{"formula": "PdCrSe3", "sg": "P21/m", "xc": "r2SCAN+rVV10", "mass density [g/cc]": 6.63, "E_hull (compound itself excluded from the hull) [meV/atom]": 71, "cohesive energy per atom [eV/atom]": 3.78, "DOS at EF [per eV per atom]": 0.48}
{"formula": "ZrRh2Pt5Al4", "sg": "#139", "xc": "DFT (r2SCAN)", "mass density [g/cc]": 13.07, "E_hull (compound itself excluded from the hull) [meV/atom]": 27, "cohesive energy per atom [eV/atom]": 6.05, "DOS at EF [per eV per atom]": 0.13}
{"formula": "Sc2V6Ru16ZnGe3Sb4", "sg": "#166", "xc": "DFT (r2SCAN)", "mass density [g/cc]": 10.00, "E_hull (compound itself excluded from the hull) [meV/atom]": 51, "cohesive energy per atom [eV/atom]": 5.40}
{"formula": "BaCr2Te4", "sg": "#2", "xc": "DFT (r2SCAN)", "mass density [g/cc]": 5.58, "E_hull (compound itself excluded from the hull) [meV/atom]": 70, "cohesive energy per atom [eV/atom]": 3.45, "DOS at EF [per eV per atom]": 0.16}